formula & symmetry & system & functional & remark & conduction-band effective mass [mₑ] \\
\hline
PoBiBr & P3m1, no. 156 & uniaxial strain ∥ [11-20]: +1% & rev-vdW-DF2 & - & 0.12 \\
TlNbO$_{4}$ & P2/c, no. 13 & cell parameters taken from InNbO$_{4}$ & vdW-DF2 & - & 0.86 \\
GeAsSe & Pnna, no. 52 & +2.25% equibiaxial strain in (001) & r²SCAN+D3(BJ) & - & 0.36 \\
Ba$_{2}$CdB$_{2}$O$_{6}$ & R-3m, no. 166 & - & r²SCAN & - & 0.44 \\
C$_{5}$FeO$_{5}$ & C2/c, no. 15 & P = 8 GPa & r²SCAN+D3(BJ) & doubtful: two programs disagree under rVV10 & 4.01 \\
MoCl$_{6}$ & P-31m, no. 162 & P = 2 GPa & LDA & - & 0.74 \\
Sn$_{3}$Pb$_{5}$O$_{8}$ & I4mm, no. 107 & - & LDA & - & 0.25 \\
Y$_{6}$MoO$_{12}$ & R-3, no. 148 & - & rMS-RPBEl & doubtful & 5.93 \\